Simulation summary

r2SCAN+rVV10 run on InSiS3 in C2/m, No. 12 finished: shortest Si–S bond length = 2.11 Å, shortest In–S bond length = 2.59 Å
DFT (r2SCAN) run on Zr3Pd4Zn2 in C2/m, No. 12 finished: shortest Pd–Zn bond length = 2.55 Å, shortest Zr–Pd bond length = 2.74 Å
DFT (r2SCAN) run on LaMg2Au2Zn2 in R-3m, No. 166 finished: shortest Au–Zn bond length = 2.61 Å, shortest Mg–Au bond length = 2.80 Å, shortest La–Zn bond length = 3.33 Å
DFT (r2SCAN) run on Y2RhAu in Amm2, No. 38 finished: shortest Y–Rh bond length = 2.81 Å, shortest Rh–Au bond length = 2.89 Å, shortest Y–Au bond length = 2.95 Å
r2SCAN+rVV10 run on SrLa5Bi6 in C2/m, No. 12 finished: shortest La–Bi bond length = 3.27 Å, shortest Sr–Bi bond length = 3.38 Å
DFT (r2SCAN) run on Pt2ZnIn in I4/mmm, No. 139 finished: shortest Pt–In bond length = 2.79 Å, shortest Pt–Zn bond length = 2.79 Å
DFT (r2SCAN) run on Pd2PtGa8 in C2/m, No. 12 finished: shortest Ga–Ga distance = 2.47 Å, shortest Pt–Ga bond length = 2.51 Å, shortest Pd–Ga bond length = 2.61 Å
DFT (r2SCAN) run on Ni3RuPt in P-1, No. 2 finished: shortest Ru–Ru distance = 2.50 Å, shortest Ni–Ni distance = 2.51 Å, shortest Ni–Pt bond length = 2.54 Å
DFT (r2SCAN) run on Ac2MgGa7 in P-4m2, No. 115 finished: shortest Ga–Ga distance = 2.53 Å, shortest Mg–Ga bond length = 2.71 Å, shortest Ac–Ga bond length = 3.43 Å
DFT (r2SCAN) run on β-MoB in Cmcm finished: shortest B–B distance = 1.85 Å, shortest Mo–B bond length = 2.32 Å
r2SCAN+rVV10 run on FeNb4Te4 in Pbam, No. 55 finished: shortest Fe–Fe distance = 2.40 Å, shortest Fe–Nb bond length = 2.62 Å, shortest Nb–Te bond length = 2.83 Å
DFT (r2SCAN) run on Rb2AlH5 in P4/mmm finished: shortest Al–H bond length = 1.73 Å, shortest Rb–H bond length = 2.88 Å